DFT results

crystal  space group  system  theory  remark  result
4H-SiC  P63mc  Hg on Si's site, 4H polytype, charge +1, spin 3/2, on the hexagonal site of Si, about C3v symmetry, nucleus: C with 4 Si at 1.88 to 1.89 Å, 2.87 Å from the atom with the most spin, mean of 6 alike  HSE  -  isotropic HFCC for ¹³C 3.88 MHz; axial component b of the carbon-13 hyperfine tensor (A∥ = a + 2b) 2.12 MHz; integrated spin magnetization in the atom's Voronoi volume 0.056 electrons; spin-up minus spin-down s occupation in the atom's PAW sphere 0.003 electrons; p contribution to the site's PAW-sphere spin magnetisation 0.034 electrons
C  Fd-3m  Ge on C's site next to a vacancy of C, charge +1, spin 1/2, about C2h symmetry, nucleus: C with 4 C at 1.54 to 1.56 Å, 2.46 Å from the atom with the most spin, mean of 2 alike  r²SCAN on HSE06 geometries  in a test radical the isotropic part was over 25% off the all-electron value  isotropic HFCC for ¹³C 11.0 MHz; axial component b of the carbon-13 hyperfine tensor (A∥ = a + 2b) 2.48 MHz